Calculated properties

When K2FeRuO6 (R-3m) (2 + 2 superlattice) is calculated with CHGNet 0.3.0 (machine-learned potential), the cell volume per atom is 12.7 Å³ per atom.
When Zr$_{3}$Ta$_{3}$Ir$_{2}$ (R32) is calculated with BEEF-vdW, the cell volume per atom is 18.5 Å³ per atom.
We ran DFT-r2SCAN on CsRbC2N2 (Pc) (2 + 2 superlattice) and found that its cell volume per atom is 23.6 Å³ per atom.
When ordered PbSe$_{0.5}$S$_{0.5}$ (P4/mmm) (periodic 3/3 multilayer) is calculated with HISS, the cell volume per atom is 27.8 Å³ per atom.
When NiPdB (P4/nbm) (periodic 2/2 multilayer) is calculated with r2SCAN+rVV10, the cell volume per atom is 10.1 Å³ per atom.
We ran PET-MAD-S 1.6 (machine-learned potential) on NbAsP (P2/m) (1 + 1 superlattice) and found that its cell volume per atom is 17.3 Å³ per atom.
When MgAs$_{2}$ (I4$_{1}$22) is calculated with DFT-r2SCAN, the cell volume per atom is 24.1 Å³ per atom.
We ran DFT-HSE06 on CaCuAuSn2 (P2/m) (1 + 1 superlattice) and found that its cell volume per atom is 23.1 Å³ per atom.